Q: What does r²SCAN give for C14 W₂Ni₃Si(112̄1)?
A: The surface energy is 3.16 J/m².

Task: estimate the r2SCAN+U result for Ba16 Co15 O48 Rh1 (#2).
Answer: bulk modulus 94 GPa

Q: What does HSE give for Ca1 O1?
A: The net moment is 0.00 μB per atom.

Q: What does an estimate of Ce³⁺'s light (r2SCAN+U ΔSCF and a learned potential's force constants) give for H2 O1 Sr1 (#11)?
A: The estimated Stokes shift of Ce³⁺ is 0.72 eV and the estimated width of each of Ce³⁺'s two emission bands at 300 K is 393 meV.

Q: What does HSE give for LuYO3 (P63/mmc)?
A: The calculated least direct gap is 4.81 eV.

Q: What does r²SCAN give for BaPtAs (P213)?
A: The shear modulus is 24 GPa and the Young's modulus is 66 GPa.

Task: estimate the r2SCAN+rVV10 result for SrCuScTe3 (Cmcm).
Answer: density 5.83 g/cm³, energy above competing phases -7 meV/atom and cohesive energy 4.27 eV/atom

Q: What does r²SCAN give for O at infinite dilution in ordered Hf₀.₅Zr₁.₅C (#164)?
A: The heat of solution of O on C's site is -5.87 eV, the heat of solution of O on C's site at saturation is 0.21 eV and the change of volume by one atom of O on C's site is -4.0 Å³.

Task: estimate the r²SCAN result for Ba3 O15 Sr2 Ta4(0001) (#164).
Answer: ionization potential 5.51 eV

Q: What does r²SCAN give for C5 V6(21̄1̄4) (#151)?
A: The surface energy is 2.03 J/m².

Task: estimate the r2SCAN+rVV10 result for ordered Cd₀.₇₅Zn₀.₂₅S(102) (#121).
Answer: ionization potential 6.28 eV

Q: What does derived from a search for surface states (r2SCAN) give for O7 Sb3 Ta1 (#20) (remark: the crystal distorts in a learned potential)?
A: The share of the crystal's semilocal gap that the face keeps is 100 %.

Q: What does r2SCAN+U give for Fe7 O15 Ti3 (#2) (remark: the magnetic order is undecided)?
A: The largest atomic moment is 3.90 μB, the magnetisation is 0.18 T and the lead of parallel spins over the best other order is -143 meV per magnetic atom.

Task: estimate the G0W0@r2SCAN (with r2SCAN's spin-orbit coupling added) result for InAl2N3 (P63mc).
Answer: calculated least direct gap by G0W0 with spin-orbit coupling 2.78 eV and calculated excess of the least direct gap over the band gap by G0W0 with spin-orbit coupling 0.00 eV

Task: estimate the r²SCAN result for PdTi15S32 (R3m).
Answer: density 3.25 g/cm³, energy above competing phases 30 meV/atom and cohesive energy 4.91 eV/atom

Q: What does r²SCAN give for N5 Sr2 W2 (#12)?
A: The energy of formation is -0.92 eV per atom.